{"compound": "the gas-phase dissociation Hf(SiH3)Cl3⁺ → Hf(SiH3)Cl2 + Cl⁺", "method": "ωB97M-V//ωB97X-D3(BJ)", "remark": "not checked against measurements", "ΔE_diss(0 K) [eV]": 9.37}
{"compound": "gas-phase dissociation SnCl2(OtBu)⁻ → SnCl(OtBu)⁻ + Cl", "method": "ωB97M-V//ωB97X-D3(BJ)", "remark": "not checked against measurements", "ΔE_diss(0 K) [eV]": 4.51}
{"compound": "gas-phase dissociation AlH2(vinyl)⁻ → AlH(vinyl)⁻ + H", "method": "ωB97M-V//ωB97X-D3(BJ)", "remark": "not checked against measurements", "ΔE_diss(0 K) [eV]": 2.76}
{"compound": "gas-phase dissociation Zr(CF3)(OMe)3⁻ → Zr(OMe)3 + CF3⁻", "method": "ωB97M-V//ωB97X-D3(BJ)", "remark": "not checked against measurements", "ΔE_diss(0 K) [eV]": 1.79}